Formula  System  Method  Remark  Electronic energy difference (singlet minus triplet) [eV]
gaseous ZrFCl  name: chlorofluorozirconium  B2GP-PLYP-D3(BJ)//ωB97X-D3(BJ)  the singlet is spin-contaminated, so the true gap is probably about twice this  0.16